First-principles data

Ge2 Mo1 Pt2 Si1(010) surface [Pmc2₁], film thickness 9.3 Å by mBEEF -> density of states within about 0.2 eV of the Fermi level 0.468 states/eV per atom
Bi1 Ge2 Sc1 Se5 [P3m1] by HSE06 -> density of states within about 0.4 eV of the Fermi level 0.157 states/eV per atom
Ni1 Zr3 [Cmcm], Zn-for-Ni substitution, 1 of 6 replaced by PBEsol -> substitution energy 0.9 eV
Ca2IrPd3Ga4 [P-4m2], neutral Ir interstitial, 30-atom cell by r2SCAN -> density of states within about 0.4 eV of the Fermi level 0.381 states/eV per atom